| Crystal | Symmetry | Method | Optical reflectivity R at 450 nm [%] | Optical reflectivity R at 550 nm [%] | Optical reflectivity R at 633 nm [%] | Optical reflectivity R at 650 nm [%] |
|---|---|---|---|---|---|---|
| La3Mg7Ag4 | C2/m | DFT-r2SCAN | 59 | 66 | 69 | 69 |
| Y2Pt9Al16 | Immm | DFT-r2SCAN | 44 | 50 | 54 | 55 |
| LaMg2Ga2 | I4/mmm | DFT-r2SCAN | 54 | 57 | 57 | 57 |
| Hf6RuZn | I4/mmm | DFT-r2SCAN | 52 | 56 | 58 | 57 |
| CaZnGe | Pnma | DFT-r2SCAN | 58 | 53 | 50 | 50 |
| Ni8Si2B | C2/m | DFT-r2SCAN | 48 | 52 | 57 | 58 |
| Ca2IrGa2 | C2/m | DFT-r2SCAN | 48 | 51 | 50 | 50 |
| ZrPd2Cd | Fm-3m | DFT-r2SCAN | 39 | 39 | 34 | 33 |
| Ti2Fe2Co2InGa | P-4m2 | DFT-r2SCAN | 54 | 48 | 45 | 45 |
| Ta2Nb3W3 | Immm | DFT-r2SCAN | 53 | 55 | 57 | 58 |
| Heusler LuPd2In | - | DFT-r2SCAN | 26 | 58 | 74 | 76 |
| YAg5Zn2 | Immm | DFT-r2SCAN | 57 | 72 | 77 | 78 |